Calculated properties

With r²SCAN, we obtain for Al6FeGe2 [P31m, trigonal] a lattice parameter a of 6.720 angstrom and a cell parameter along the c axis of 3.628 angstrom. Calculations on ordered Hf0.2Zr0.8N [I4/mmm, tetragonal] with r²SCAN yield a lattice parameter a of 3.229 angstrom and a cell parameter along the c axis of 22.92 angstrom. Calculations on Ga12In6As17Te [R3m, rhombohedral] with r²SCAN yield a lattice parameter a of 12.44 angstrom and a cell parameter along the c axis of 20.31 angstrom. With GGA-PBEsol, we obtain for LiCl2 [P-1, triclinic] a lattice parameter a of 4.060 angstrom, a unit-cell parameter b of 4.155 angstrom and a cell parameter along the c axis of 9.323 angstrom.